Calculated properties

At the PET-MAD-S 1.6 (machine-learned potential) level, tetragonal MgCdHg2S4 (P4mm, No. 99) shows an elastic constant C44 of 26.88 GPa, a Poisson's ratio (Hill average) of 0.316, a longitudinal speed of sound in a polycrystal of 4.026 km/s, a transverse speed of sound in a polycrystal of 2.089 km/s and an elastic Debye temperature of 255.1 K.
According to PET-OMat-S (machine-learned potential), W2CoNiSi2 (R-3m) has an elastic constant C44 of 73.66 GPa, a Poisson's ratio (Hill average) of 0.408, a longitudinal speed of sound in a polycrystal of 4.814 km/s, a transverse speed of sound in a polycrystal of 1.896 km/s and an elastic Debye temperature of 260.4 K.
At the PET-OMAD-S (machine-learned potential) level, hexagonal Zr6GaSi (P-6m2, No. 187) shows an elastic constant C44 of 48.28 GPa and a Poisson's ratio (Hill average) of 0.394.
According to PET-OMAD-S (machine-learned potential), tetragonal CdHg4S5 (I-4, No. 82) has an elastic constant C44 of 23.20 GPa, a Poisson's ratio (Hill average) of 0.385, a longitudinal speed of sound in a polycrystal of 3.330 km/s, a transverse speed of sound in a polycrystal of 1.440 km/s and an elastic Debye temperature of 165.2 K.
According to MACE-MPA-0 (machine-learned potential), hexagonal Hf4Ni3 (P6/mmm, No. 191) (in the unit cell of Ta4Ni3) has an elastic constant C44 of 38.22 GPa, a Poisson's ratio (Hill average) of 0.365, a longitudinal speed of sound in a polycrystal of 4.691 km/s, a transverse speed of sound in a polycrystal of 2.161 km/s and an elastic Debye temperature of 294.7 K.
According to PET-OMat-S (machine-learned potential), hexagonal MoRuCo (P63/mmc, No. 194) has an elastic constant C44 of 109.0 GPa, a Poisson's ratio (Hill average) of 0.283, a longitudinal speed of sound in a polycrystal of 6.472 km/s, a transverse speed of sound in a polycrystal of 3.560 km/s and an elastic Debye temperature of 499.6 K.
At the HISS level, cubic La2Ni2O7 (Fd-3m, No. 227) shows an elastic constant C44 of 118.2 GPa, a Poisson's ratio (Hill average) of 0.289, a longitudinal speed of sound in a polycrystal of 7.133 km/s, a transverse speed of sound in a polycrystal of 3.886 km/s and an elastic Debye temperature of 567.5 K.
At the LDA level, hexagonal NaSrSb (P63/mmc, No. 194) shows an elastic constant C44 of 17.06 GPa, a Poisson's ratio (Hill average) of 0.335, a longitudinal speed of sound in a polycrystal of 3.396 km/s, a transverse speed of sound in a polycrystal of 1.693 km/s and an elastic Debye temperature of 182.4 K.
At the SevenNet-0 (machine-learned potential) level, Ti4FePd3 (P4/mmm) shows an elastic constant C44 of 34.81 GPa, a Poisson's ratio (Hill average) of 0.425, a longitudinal speed of sound in a polycrystal of 4.950 km/s, a transverse speed of sound in a polycrystal of 1.784 km/s and an elastic Debye temperature of 244.3 K.
According to MACE-MPA-0 (machine-learned potential), tetragonal LiAgSc2Se4 (I-4, No. 82) has an elastic constant C44 of 11.79 GPa, a Poisson's ratio (Hill average) of 0.382, a longitudinal speed of sound in a polycrystal of 3.371 km/s, a transverse speed of sound in a polycrystal of 1.476 km/s and an elastic Debye temperature of 163.7 K.
According to MACE-MPA-0 (machine-learned potential), hexagonal HoNi3B2 (P6/mmm, No. 191) (remark: not the ground state) has an elastic constant C44 of 98.34 GPa, a Poisson's ratio (Hill average) of 0.271, a longitudinal speed of sound in a polycrystal of 6.096 km/s, a transverse speed of sound in a polycrystal of 3.414 km/s and an elastic Debye temperature of 507.3 K.
According to SevenNet-l3i5 (machine-learned potential), tetragonal Cu2CoAl3 (P4/mmm, No. 123) (remark: doubtful: it relaxed to a cell whose proportions differ from the given one's by over 8%) has an elastic constant C44 of 49.50 GPa, a Poisson's ratio (Hill average) of 0.379, a longitudinal speed of sound in a polycrystal of 5.679 km/s, a transverse speed of sound in a polycrystal of 2.509 km/s and an elastic Debye temperature of 358.5 K.
At the GGA-PBEsol level, cubic TaPt3 (Pm-3m, No. 221) shows an elastic constant C44 of 79.86 GPa, a Poisson's ratio (Hill average) of 0.372, a longitudinal speed of sound in a polycrystal of 4.407 km/s, a transverse speed of sound in a polycrystal of 1.988 km/s and an elastic Debye temperature of 268.1 K.
At the MACE-MPA-0 (machine-learned potential) level, tetragonal GaAl4N2As3 (I-4m2, No. 119) (remark: doubtful: it relaxed to a cell whose proportions differ from the given one's by over 8%) shows an elastic constant C44 of 50.80 GPa, a Poisson's ratio (Hill average) of 0.335, a Vickers hardness (empirical estimate) of 5.336 GPa, a longitudinal speed of sound in a polycrystal of 5.920 km/s, a transverse speed of sound in a polycrystal of 2.953 km/s and an elastic Debye temperature of 378.9 K.
At the GGA-PBEsol level, cubic molybdenum diselenide (Pa-3, No. 205) shows an elastic constant C44 of 38.30 GPa, a largest spin moment on one atom of 1.536 μB, a Poisson's ratio (Hill average) of 0.301, a longitudinal speed of sound in a polycrystal of 4.948 km/s, a transverse speed of sound in a polycrystal of 2.639 km/s and an elastic Debye temperature of 324.7 K.
At the GGA-PBEsol level, cubic MnCr3Pt12 (Im-3m, No. 229) shows an elastic constant C44 of 125.4 GPa, a largest spin moment on one atom of 3.771 μB, a Poisson's ratio (Hill average) of 0.323, a longitudinal speed of sound in a polycrystal of 4.670 km/s, a transverse speed of sound in a polycrystal of 2.389 km/s and an elastic Debye temperature of 327.3 K.
According to SevenNet-0 (machine-learned potential), tetragonal BaCu3Si (P4/nmm, No. 129) has an elastic constant C44 of 20.67 GPa, a Poisson's ratio (Hill average) of 0.340, a longitudinal speed of sound in a polycrystal of 3.607 km/s, a transverse speed of sound in a polycrystal of 1.778 km/s and an elastic Debye temperature of 221.3 K.
According to SevenNet-l3i5 (machine-learned potential), tetragonal MgInSnPb (P4mm, No. 99) (remark: doubtful: it relaxed to a cell whose proportions differ from the given one's by over 8%) has an elastic constant C44 of 1.82 GPa, a Poisson's ratio (Hill average) of 0.463, a longitudinal speed of sound in a polycrystal of 2.464 km/s, a transverse speed of sound in a polycrystal of 0.649 km/s and an elastic Debye temperature of 73.34 K.
According to r²SCAN, trigonal Ga2AlAs2Bi (P3m1, No. 156) has an elastic constant C44 of 27.72 GPa, a Poisson's ratio (Hill average) of 0.254, a longitudinal speed of sound in a polycrystal of 4.350 km/s, a transverse speed of sound in a polycrystal of 2.499 km/s and an elastic Debye temperature of 279.9 K.
At the PET-OMat-S (machine-learned potential) level, tetragonal CrFe5Ga2 (I4/mmm, No. 139) shows an elastic constant C44 of 119.7 GPa, a Poisson's ratio (Hill average) of 0.285, a longitudinal speed of sound in a polycrystal of 5.392 km/s, a transverse speed of sound in a polycrystal of 2.957 km/s and an elastic Debye temperature of 435.8 K.
According to GGA-PBEsol, trigonal BaBi2S6 (P-31m, No. 162) has an elastic constant C44 of 11.41 GPa, a Poisson's ratio (Hill average) of 0.404, a longitudinal speed of sound in a polycrystal of 3.045 km/s, a transverse speed of sound in a polycrystal of 1.220 km/s and an elastic Debye temperature of 133.6 K.
According to PET-OMat-S (machine-learned potential), tetragonal Al3Sc2In2N7 (I4/mmm, No. 139) has an elastic constant C44 of 143.5 GPa, a Poisson's ratio (Hill average) of 0.223, a longitudinal speed of sound in a polycrystal of 8.033 km/s, a transverse speed of sound in a polycrystal of 4.795 km/s and an elastic Debye temperature of 713.9 K.
According to PET-OMAD-S (machine-learned potential), rhombohedral CaNiCl6 (R-3, No. 148) has an elastic constant C44 of 17.52 GPa, a Poisson's ratio (Hill average) of 0.341, a longitudinal speed of sound in a polycrystal of 3.910 km/s, a transverse speed of sound in a polycrystal of 1.922 km/s and an elastic Debye temperature of 228.8 K.
According to MACE-MPA-0 (machine-learned potential), trigonal Nb4Si2BC (P312, No. 149) has an elastic constant C44 of 128.6 GPa, a Poisson's ratio (Hill average) of 0.273, a longitudinal speed of sound in a polycrystal of 6.300 km/s, a transverse speed of sound in a polycrystal of 3.519 km/s and an elastic Debye temperature of 481.0 K.
At the SevenNet-l3i5 (machine-learned potential) level, Y2CoPt (P4/mmm) shows an elastic constant C44 of 5.89 GPa, a Poisson's ratio (Hill average) of 0.421, a longitudinal speed of sound in a polycrystal of 3.582 km/s, a transverse speed of sound in a polycrystal of 1.324 km/s and an elastic Debye temperature of 163.8 K.
According to GFN1-xTB (tight binding), B4P2AsSb (P3m1) has an elastic constant C44 of 91.48 GPa, a Poisson's ratio (Hill average) of 0.192, a Vickers hardness (empirical estimate) of 17.71 GPa, a longitudinal speed of sound in a polycrystal of 8.095 km/s, a transverse speed of sound in a polycrystal of 4.998 km/s and an elastic Debye temperature of 692.0 K.
At the MACE-MPA-0 (machine-learned potential) level, Ti3Pt3Si2Ge (P-6) shows an elastic constant C44 of 95.55 GPa, a Poisson's ratio (Hill average) of 0.319, a longitudinal speed of sound in a polycrystal of 4.931 km/s, a transverse speed of sound in a polycrystal of 2.542 km/s and an elastic Debye temperature of 341.9 K.
According to MACE-MPA-0 (machine-learned potential), rhombohedral TiWCSi (R3m, No. 160) has an elastic constant C44 of 62.19 GPa, a Poisson's ratio (Hill average) of 0.320, a longitudinal speed of sound in a polycrystal of 5.738 km/s, a transverse speed of sound in a polycrystal of 2.954 km/s and an elastic Debye temperature of 420.2 K.
According to PET-OMat-S (machine-learned potential), Sc4CSb2 (I4/mmm) has an elastic constant C44 of 17.38 GPa, a Poisson's ratio (Hill average) of 0.299, a longitudinal speed of sound in a polycrystal of 5.067 km/s, a transverse speed of sound in a polycrystal of 2.713 km/s and an elastic Debye temperature of 326.4 K.
According to MACE-MPA-0 (machine-learned potential), Gd2Li2In (P4/mbm) has an elastic constant C44 of 21.60 GPa and a Poisson's ratio (Hill average) of 0.314.
At the PET-OMat-S (machine-learned potential) level, tetragonal TaCu4Al5 (P4/mmm, No. 123) (remark: doubtful: it relaxed to a cell whose proportions differ from the given one's by over 8%) shows an elastic constant C44 of 56.48 GPa, a Poisson's ratio (Hill average) of 0.360, a longitudinal speed of sound in a polycrystal of 5.075 km/s, a transverse speed of sound in a polycrystal of 2.370 km/s and an elastic Debye temperature of 329.8 K.
According to PET-MAD-S 1.6 (machine-learned potential), rhombohedral RbIF6 (R-3m, No. 166) has an elastic constant C44 of 3.11 GPa, a Poisson's ratio (Hill average) of 0.334, a longitudinal speed of sound in a polycrystal of 2.369 km/s, a transverse speed of sound in a polycrystal of 1.184 km/s and an elastic Debye temperature of 149.7 K.